DFT results

Q: What does DFT (LDA) give for WMoS2Te2 in P-6m2 (-0.5% uniaxial strain along [0001])?
A: The volume per atom is 20.0 Å3/atom.